According to HSE06 on r²SCAN geometries, an O atom (bonded to 2 In and 2 Zn at 1.98 to 2.20 Å) in amorphous In-Zn oxide (In:Zn = 1:5) (defect-free, quenched sample 3) (remark: such values missed their lab check; a learned potential made the glass; the sign means little, as η is near 1) has a quadrupole coupling C_Q of ¹⁷O of -2.98 MHz. According to LAK on r²SCAN geometries, an O atom (bonded to 3 Ga; 3.83 Å from the defect) at an O vacancy (charge 0; the missing O was bonded to 3 Ga; nearest metals Ga at 1.4 Å, Ga at 1.7 Å, Ga at 2.5 Å, Ga at 3.3 Å and Ga at 3.4 Å) in Ga₂O₃ in the amorphous phase (remark: such values missed their lab check; a learned potential made the glass) has a quadrupole coupling C_Q of ¹⁷O of 4.26 MHz. At the DFT (r2SCAN) level, an O atom (bonded to 2 In and 2 Zn; 3.81 Å from the defect) (the lower in coupling of 2 such) at an O vacancy (charge +2; the missing O was bonded to 1 In, 1 Ga and 1 Zn; nearest metals Zn at 1.8 Å, Ga at 2.0 Å, In at 2.6 Å, In at 3.3 Å and In at 3.4 Å) in amorphous In-Ga-Zn oxide (In:Ga:Zn = 3:1:2) (remark: such values missed their lab check; a learned potential made the glass; the structure isn't a minimum in HSE06) shows a quadrupole coupling C_Q of ¹⁷O of -3.10 MHz and a field-gradient asymmetry η of 0.65. At the LAK on r²SCAN geometries level, an O atom (bonded to 1 In and 3 Ga; 3.65 Å from the defect) at interstitial H (charge -1; as H on metal; nearest metals Ga at 1.5 Å, Ga at 1.9 Å, Ga at 2.8 Å, In at 3.0 Å and Ga at 3.1 Å) in amorphous ternary oxide containing indium and gallium in a mole ratio of 1 to 2 (remark: such values missed their lab check; a learned potential made the glass; usually not the lowest form at this charge) shows a quadrupole coupling C_Q of ¹⁷O of -2.36 MHz. At the DFT (r2SCAN) level, an O atom (bonded to 2 In and 1 Ga; to 3 In and 1 Ga without the defect; 3.02 Å from the defect) at an O vacancy holding one H (charge -1; as H on metal; the missing O was bonded to 2 In and 1 Ga; nearest metals In at 1.6 Å, Ga at 1.8 Å, In at 2.2 Å, In at 3.5 Å and In at 3.5 Å) in amorphous In-Ga oxide (In:Ga = 2:1) (remark: such values missed their lab check; a learned potential made the glass; it may ionize in a larger cell; metals trap two of the electrons, and in HSE06 such forms are almost never as stable as charge +1) shows a quadrupole coupling C_Q of ¹⁷O of 3.47 MHz and a field-gradient asymmetry η of 0.65. According to HSE06 on r²SCAN geometries, an O atom (bonded to 1 In and 2 Ga at 1.82 to 2.36 Å) in a-InGaZnO (In:Ga:Zn = 2:3:1) (sample 3, generated by quenching, no defect introduced) (remark: such values missed their lab check; a learned potential made the glass) has a quadrupole coupling C_Q of ¹⁷O of 4.62 MHz. According to HSE06 on r²SCAN geometries, an O atom (bonded to 2 Ga and 1 Zn; 3.64 Å from the defect) at an O vacancy holding one H (charge +1; as H on metal; the missing O was bonded to 2 Ga and 1 Zn; nearest metals Ga at 1.7 Å, Zn at 2.0 Å, Ga at 2.5 Å, Zn at 2.9 Å and Ga at 3.1 Å) in amorphous ternary oxide containing gallium and zinc in a mole ratio of 2 to 1 (remark: such values missed their lab check; a learned potential made the glass; includes a lasting rearrangement of the glass) has a quadrupole coupling C_Q of ¹⁷O of 6.22 MHz. At the LAK on r²SCAN geometries level, an O atom (bonded to 2 Ga and 1 Zn; 3.82 Å from the defect) at an O vacancy holding one H (charge +1; as H on metal; the missing O was bonded to 1 In, 1 Ga and 1 Zn; nearest metals Ga at 2.1 Å, Zn at 2.1 Å, In at 2.7 Å, Ga at 2.7 Å and Zn at 3.1 Å) in a-InGaZnO (In:Ga:Zn = 1:4:1) (remark: such values missed their lab check; a learned potential made the glass) shows a quadrupole coupling C_Q of ¹⁷O of 5.79 MHz. At the LAK on r²SCAN geometries level, an O atom (bonded to 2 Ga and 2 Zn; to 2 Ga and 1 Zn without the defect; 2.91 Å from the defect) at interstitial H (charge -1; as H on metal; nearest metals Ga at 1.7 Å, Zn at 1.7 Å, Ga at 3.0 Å, Ga at 3.1 Å and Ga at 3.2 Å) in amorphous Ga-Zn oxide (Ga:Zn = 5:1) (remark: such values missed their lab check; a learned potential made the glass; usually not the lowest form at this charge; includes a lasting rearrangement of the glass) shows a quadrupole coupling C_Q of ¹⁷O of -3.43 MHz. According to LAK on r²SCAN geometries, an O atom (bonded to 1 In and 2 Ga; 3.16 Å from the defect) at interstitial H (charge +1; as a hydroxyl; nearest metals Ga at 2.4 Å, Zn at 2.5 Å, Ga at 2.8 Å, Zn at 2.9 Å and Ga at 3.1 Å) in amorphous In-Ga-Zn oxide (In:Ga:Zn = 3:2:1) (remark: such values missed their lab check; a learned potential made the glass) has a quadrupole coupling C_Q of ¹⁷O of 4.70 MHz. At the LAK on r²SCAN geometries level, an O atom (bonded to 1 In and 2 Ga; 2.88 Å from the defect) at an O vacancy (charge +2; the missing O was bonded to 3 Ga; nearest metals Ga at 1.9 Å, Ga at 2.1 Å, Ga at 2.4 Å, Ga at 3.3 Å and Ga at 3.3 Å) in amorphous In-Ga-Zn oxide (In:Ga:Zn = 1:3:2) (remark: such values missed their lab check; a learned potential made the glass; includes a lasting rearrangement of the glass) shows a quadrupole coupling C_Q of ¹⁷O of 4.34 MHz. At the DFT (r2SCAN) level, an O atom (bonded to 4 In; 3.97 Å from the defect) at interstitial H (charge +1; as a hydroxyl; nearest metals In at 2.6 Å, In at 2.7 Å, In at 2.7 Å, In at 2.9 Å and In at 2.9 Å) in In₂O₃ in the amorphous phase (remark: such values missed their lab check; a learned potential made the glass) shows a quadrupole coupling C_Q of ¹⁷O of -1.17 MHz and a field-gradient asymmetry η of 0.85. According to DFT (r2SCAN), an O atom (bonded to 1 In and 2 Ga; 2.97 Å from the defect) at interstitial H (charge -1; as H on metal; nearest metals Ga at 1.5 Å, In at 2.2 Å, Ga at 2.7 Å, Ga at 3.1 Å and Ga at 3.2 Å) in amorphous ternary oxide containing indium and gallium in a mole ratio of 1 to 5 (remark: such values missed their lab check; a learned potential made the glass; usually not the lowest form at this charge) has a quadrupole coupling C_Q of ¹⁷O of 4.88 MHz and a field-gradient asymmetry η of 0.48. At the HSE06 on r²SCAN geometries level, an O atom (bonded to 1 Ga and 2 Zn; 3.57 Å from the defect) at interstitial H (charge +1; as a hydroxyl; nearest metals Zn at 2.4 Å, Zn at 2.5 Å, Zn at 2.6 Å, Zn at 3.2 Å and Zn at 3.2 Å) in amorphous ternary oxide containing gallium and zinc in a mole ratio of 1 to 2 (remark: such values missed their lab check; a learned potential made the glass) shows a quadrupole coupling C_Q of ¹⁷O of -3.62 MHz. According to DFT (r2SCAN), an O atom (bonded to 4 In at 2.12 to 2.63 Å) in amorphous ternary oxide containing indium and zinc in a mole ratio of 5 to 1 (sample 4, generated by quenching, no defect introduced) (remark: such values missed their lab check; a learned potential made the glass) has a quadrupole coupling C_Q of ¹⁷O of 3.17 MHz and a field-gradient asymmetry η of 0.21. According to LAK on r²SCAN geometries, an O atom (bonded to 4 In; 3.88 Å from the defect) at interstitial H (charge -1; as a hydroxyl; nearest metals In at 2.4 Å, In at 2.6 Å, Zn at 2.7 Å, Zn at 2.7 Å and In at 2.8 Å) in amorphous ternary oxide containing indium and zinc in a mole ratio of 2 to 1 (remark: such values missed their lab check; a learned potential made the glass; it may ionize in a larger cell; metals trap two of the electrons, and in HSE06 such forms are almost never as stable as charge +1) has a quadrupole coupling C_Q of ¹⁷O of 1.66 MHz.